{"formula": "NbFe9Al2", "sg": "P4/mmm", "xc": "r2SCAN", "distance between the nearest iron and aluminum atoms [Å]": 2.54, "Fe–Fe nearest-neighbor distance [Å]": 2.54, "distance between the nearest niobium and iron atoms [Å]": 2.54}
{"formula": "CsTlGeOS₂", "sg": "C2/m", "xc": "r2SCAN+rVV10", "distance between the nearest germanium and oxygen atoms [Å]": 1.83, "distance between the nearest germanium and sulfur atoms [Å]": 2.15, "distance between the nearest thallium and sulfur atoms [Å]": 2.85, "distance between the nearest cesium and oxygen atoms [Å]": 3.22}
{"formula": "LaFeC₂", "sg": "Cc", "xc": "r2SCAN", "C–C nearest-neighbor distance [Å]": 1.40, "distance between the nearest iron and carbon atoms [Å]": 1.98, "distance between the nearest lanthanum and carbon atoms [Å]": 2.74}
{"formula": "RuSn₆Bi₂", "sg": "P6̄2m", "xc": "r2SCAN+rVV10", "distance between the nearest ruthenium and tin atoms [Å]": 2.79, "distance between the nearest tin and bismuth atoms [Å]": 3.21}
{"formula": "CrFe₆Ge", "sg": "P4/mmm", "xc": "r2SCAN", "distance between the nearest chromium and iron atoms [Å]": 2.49, "Fe–Fe nearest-neighbor distance [Å]": 2.49, "distance between the nearest iron and germanium atoms [Å]": 2.50}
{"formula": "Sc2CuAuSn2", "sg": "Pm", "xc": "r2SCAN", "distance between the nearest copper and tin atoms [Å]": 2.66, "distance between the nearest scandium and copper atoms [Å]": 2.69, "distance between the nearest scandium and gold atoms [Å]": 2.75, "distance between the nearest gold and tin atoms [Å]": 2.76}
{"formula": "Zr4Ir3Pd", "sg": "Pm", "xc": "r2SCAN", "distance between the nearest zirconium and iridium atoms [Å]": 2.63, "distance between the nearest zirconium and palladium atoms [Å]": 2.73}
{"formula": "Li₂TlI₂Br", "sg": "P4̄m2", "xc": "r2SCAN+rVV10", "distance between the nearest lithium and bromine atoms [Å]": 2.53, "distance between the nearest lithium and iodine atoms [Å]": 2.75, "distance between the nearest thallium and iodine atoms [Å]": 3.63}